DFT results

rhombohedral BiGaMg4 in R-3m, Zn_Mg (10-fold site), site fraction 1/16
functional: GGA-PBEsol
substitution energy E_sub: 0.37 eV

orthorhombic Pd4Pt2Si3 in Amm2, Zn_Pd (site 1 of 3), site fraction 1/16
functional: SevenNet-l3i5 (machine-learned potential)
substitution energy E_sub: 1.09 eV

monoclinic SnTaS2Se2 in Pm, P_Se (next to 2 Sn and 1 Ta), site fraction 1/8
functional: PET-MAD-S 1.6 (machine-learned potential)
remark: doubtful: it includes the strain energy of another functional's geometry
substitution energy E_sub: 1.34 eV

orthorhombic GeSi5 in Imm2, Ga_Si (next to 2 Ge and 2 Si), site fraction 1/25
functional: PET-OMat-S (machine-learned potential)
substitution energy E_sub: 0.34 eV

tetragonal TaTiSr2O6 in P4/mmm, Hf_Ti, site fraction 1/4
functional: MACE-MPA-0 (machine-learned potential)
substitution energy E_sub: -0.65 eV

cubic CdO (cadmium monoxide) in Fm-3m, Li_Cd, site fraction 1/16
functional: r²SCAN
substitution energy E_sub: 0.14 eV

monoclinic Al3Ga2InP6 in Cm, Si_Ga, site fraction 1/6
functional: GGA-PBEsol
remark: doubtful
substitution energy E_sub: 1.12 eV

rhombohedral HgNa4P2 in R-3m, As_P, site fraction 1/8
functional: WC
remark: doubtful: it includes the strain energy of another functional's geometry
substitution energy E_sub: -0.08 eV

tetragonal GaSc5N6 in P4/mmm, Ca_Sc (site 2 of 3), site fraction 1/20
functional: PW91
remark: doubtful: it includes the strain energy of another functional's geometry
substitution energy E_sub: 3.26 eV

hexagonal MoW4N5 in P-6m2, C_N (site 1 of 3), site fraction 1/20
functional: GGA-PBEsol
substitution energy E_sub: -0.28 eV

orthorhombic PbSe (lead monoselenide) in Cmcm, Sb_Se, site fraction 1/12
functional: PET-OMat-S (machine-learned potential)
remark: doubtful: it includes the strain energy of another functional's geometry
substitution energy E_sub: 1.78 eV

cubic strontium titanium trioxide in Pm-3m, Ba_Sr, site fraction 1/8
functional: r²SCAN
remark: doubtful: the cell's symmetry or starting geometry may have kept it from a lower structure
substitution energy E_sub: 0.29 eV